Computed values

r²SCAN gives Sr2Mg16Zn [R3m] a shear modulus of 23.3 GPa, a Young's modulus of 57.2 GPa, a ν of 0.22, a density of 2.18 g/cm³, a bulk modulus B of 34.6 GPa and an AU of 0.13.
r²SCAN gives V4PdPt5 [P4/mmm] a bulk modulus of 220 GPa.